PBEsol run on CoNi₄(1 0 1) (I4/m, No. 87), t_film = 8.8 Å finished: net moment = 0.90 μB/atom